Calculated properties

| Formula | Space group | Method | Result |
|---|---|---|---|
| Ca₅Bi₂O₂ | P4/mmm, no. 123 | HSE06 | heat of formation -1.9 eV/atom |
| ZrIr₂Pt | P4/mmm, no. 123 | HSE06 | calculated band-gap energy 0.0 eV |
| Si₃As₄ | Fd3̄m, no. 227 | HSE12s | calculated band-gap energy 0.0 eV |
| TaMo₃Au₂ | Amm2, no. 38 | HSE06 | calculated band-gap energy 0.0 eV |